Calculated properties

[HSE06] baddeleyite-type HfO2, selenium-on-oxygen substitution, charge +3, spin 1/2, on the O site with 3 Hf at a mean 2.08 Å, about C1 symmetry, nucleus: Hf with 6 O at 2.00 to 2.30 Å and 1 Se at 2.55 Å, 2.55 Å from the atom with the most spin (remark: this charge is never the stable one): net spin on the atom (in its Voronoi cell) = 0.001 electrons, net d spin on the atom (in its PAW sphere) = -0.002 electrons
[r2SCAN on r2SCAN+rVV10 geometries] α-cristobalite SiO2(101) surface with 4.9 single silanol groups per nm², surface O atom (bonded to Si, and to Sn of the adsorbate; 0.3 Å below the adsorbate-free surface's top heavy atom) beside the adsorbed product of the step O-SnCl* + Sb(SiMe3)3 → O-Sn(Sb(SiMe3)2)* + SiMe3Cl (earlier: SnCl2 binds at O-H and loses Cl as HCl), at a coverage of 0.61/nm² (remark: the product may have lower forms; less sure, as electrons probably drifted into a level that the hole pulls down): Bader charge of O (with the core hole, counting its charge) = -0.87 e